First-principles data

When MoS3TeW in P3m1 (+3% biaxial strain in the (0001) plane) is calculated with PET-OMat-S+D3(BJ) (machine-learned potential), the strain-induced change in total energy is 24.90 meV/atom and the average in-plane stress (tensile positive) is 6.737 GPa.
When Sc2InGaSe6 in R3 (+2% biaxial strain in the (0001) plane, other dimensions held) is calculated with PBEsol, the strain-induced change in total energy is 8.755 meV/atom and the average in-plane stress (tensile positive) is 2.969 GPa.
We ran SevenNet-l3i5 (machine-learned potential) on GePt2Si in Pmn21 (+1% biaxial strain in the (010) plane, other dimensions held) and found that its strain-induced change in total energy is 3.244 meV/atom and its average in-plane stress (tensile positive) is 3.071 GPa.
We ran PET-OMAD-S (machine-learned potential) on O6Si2Sn in C2 (+2% uniaxial strain along [100]) and found that its strain-induced change in total energy is 0.682 meV/atom and its tension-positive uniaxial stress is 0.779 GPa.
We ran rigid-ion Morse (force field) on MgZn3O4 in Cm (+1% uniaxial strain along [001], other dimensions held) and found that its strain-induced change in total energy is 0.732 meV/atom and its tension-positive uniaxial stress is 1.991 GPa.
We ran PBE on AlCLa3 in Pm-3m (-1.5% biaxial strain in the (001) plane) and found that its strain-induced change in total energy is 4.942 meV/atom and its average in-plane stress (tensile positive) is -1.913 GPa.
We ran PET-OMat-S (machine-learned potential) on NbO4V in Pmn21 (+2.25% uniaxial strain along [010], other dimensions held) and found that its strain-induced change in total energy is 3.600 meV/atom and its tension-positive uniaxial stress is 4.299 GPa.
When Li2TaNbO6 in R-3 (+4.5% biaxial strain in the (0001) plane) is calculated with PBEsol, the strain-induced change in total energy is 29.10 meV/atom and the average in-plane stress (tensile positive) is 9.483 GPa.
When O6Si2Ti in C222 (+2% biaxial strain in the (001) plane) is calculated with rigid-ion Morse (force field), the strain-induced change in total energy is 4.473 meV/atom and the average in-plane stress (tensile positive) is 2.297 GPa.
When PtRb2S2 in Immm (+3% biaxial strain in the (001) plane) is calculated with PET-OMAD-S (machine-learned potential), the strain-induced change in total energy is 13.74 meV/atom and the average in-plane stress (tensile positive) is 2.746 GPa.
We ran rigid-ion Morse (force field) on O4SiTi in C2 (+1.5% biaxial strain in the (100) plane) and found that its strain-induced change in total energy is 0.677 meV/atom and its average in-plane stress (tensile positive) is 0.422 GPa.
When BrClN2Zr2 in Pmm2 (-0.8% biaxial strain in the (001) plane) is calculated with MACE-MPA-0+D3(BJ) (machine-learned potential), the strain-induced change in total energy is 1.542 meV/atom and the average in-plane stress (tensile positive) is -1.508 GPa.
We ran r2SCAN on O4SiSn in Cc (+2.4% uniaxial strain along [010]) and found that its strain-induced change in total energy is 0.678 meV/atom and its tension-positive uniaxial stress is 0.968 GPa.
When O9Te2V2 in Fdd2 (+3% biaxial strain in the (001) plane) is calculated with PET-OMat-S (machine-learned potential), the strain-induced change in total energy is 3.622 meV/atom and the average in-plane stress (tensile positive) is 1.280 GPa.
We ran PBE on a sheet of S2Se2SnZr (+0.5% biaxial strain in its plane) and found that its strain-induced change in total energy is 0.392 meV/atom and its average in-plane stress σ2D (+ tensile, − compressive) is 0.347 N/m.
When Ge2MoSi4W2 in C2 (-1.2% biaxial strain in the (001) plane) is calculated with PET-OMAD-S (machine-learned potential), the strain-induced change in total energy is 4.617 meV/atom and the average in-plane stress (tensile positive) is -4.599 GPa.
When PdNiSi2 in Pmc21 (+2% uniaxial strain along [001]) is calculated with PBEsol (remark: doubtful), the strain-induced change in total energy is 3.358 meV/atom.
When BaO6SrTi2 in P4/mmm (-2% biaxial strain in the (001) plane) is calculated with PET-OMat-S (machine-learned potential), the strain-induced change in total energy is 11.01 meV/atom and the average in-plane stress (tensile positive) is -7.246 GPa.
We ran PBE on HORb in Cmcm (+3% shear strain between [010] and [001]) and found that its strain-induced change in total energy is 0.085 meV/atom and its tangential stress is 0.046 GPa.
We ran PET-OMAD-S (machine-learned potential) on fluorite F2Mg (-3% uniaxial strain along [110], other dimensions held) and found that its strain-induced change in total energy is 4.907 meV/atom and its tension-positive uniaxial stress is -5.469 GPa.
We ran PET-OMat-S (machine-learned potential) on CaNiGeH in P4/nmm (+0.5% biaxial strain in the (100) plane) and found that its strain-induced change in total energy is 0.228 meV/atom and its average in-plane stress (tensile positive) is 0.500 GPa.
We ran PET-OMat-S (machine-learned potential) on Al5Cu2Ni2Rh in Cm (+4.5% shear strain between [001] and [010]) and found that its strain-induced change in total energy is 5.095 meV/atom and its tangential stress is 2.608 GPa.
When Sr2RhO2S2 in Imm2 (+3% biaxial strain in the (001) plane) is calculated with MACE-MPA-0 (machine-learned potential) (remark: doubtful: it relaxed to a cell whose proportions differ from the given one's by over 8%), the strain-induced change in total energy is 9.936 meV/atom and the average in-plane stress (tensile positive) is 2.741 GPa.
We ran PBEsol on C2MoZr in P4/mmm (+1.5% biaxial strain in the (001) plane, other dimensions held) (remark: doubtful) and found that its strain-induced change in total energy is 10.62 meV/atom.
When Al2Ru in I4/mmm (+0.5% biaxial strain in the (001) plane) is calculated with PBEsol, the strain-induced change in total energy is 0.611 meV/atom and the average in-plane stress (tensile positive) is 1.633 GPa.
We ran SevenNet-l3i5+D3(BJ) (machine-learned potential) on 8H-SZn (-1% biaxial strain in the (10-10) plane) and found that its strain-induced change in total energy is 1.531 meV/atom and its average in-plane stress (tensile positive) is -1.250 GPa.
When Ga2Ni3Sn2 in Cm (+1% uniaxial strain along [100]) is calculated with MACE-MPA-0 (machine-learned potential), the strain-induced change in total energy is 0.421 meV/atom and the tension-positive uniaxial stress is 0.830 GPa.
When AsGa6N3P2 in P3m1 (-2.4% biaxial strain in the (0001) plane) is calculated with PET-OMat-S (machine-learned potential), the strain-induced change in total energy is 11.37 meV/atom and the average in-plane stress (tensile positive) is -4.778 GPa.
When SSe2Sn4Te in Pmmm (+4.5% shear strain between [001] and [010]) is calculated with rev-vdW-DF2, the strain-induced change in total energy is 2.290 meV/atom and the tangential stress is 0.507 GPa.
We ran MACE-MPA-0 (machine-learned potential) on zincblende GeSi (+1% biaxial strain in the (001) plane, other dimensions held) and found that its strain-induced change in total energy is 2.248 meV/atom and its average in-plane stress (tensile positive) is 1.621 GPa.
We ran PET-MAD-S 1.6 (machine-learned potential) on CrHV in Cm (+3% biaxial strain in the (001) plane) and found that its strain-induced change in total energy is 11.89 meV/atom and its average in-plane stress (tensile positive) is 7.157 GPa.
We ran PET-OMAD-S (machine-learned potential) on AuIn2 in R3m (-0.75% uniaxial strain along [0001]) and found that its strain-induced change in total energy is 0.222 meV/atom and its tension-positive uniaxial stress is -0.402 GPa.